crystal  symmetry  theory  product of resistivity and electron mean free path in the ab plane [10⁻¹⁶ Ω m²]  ρλ figure of merit for c-axis transport [10⁻¹⁶ Ω m²]
Ru2AgNi  P4mm, #99  r2SCAN  5.411  12.13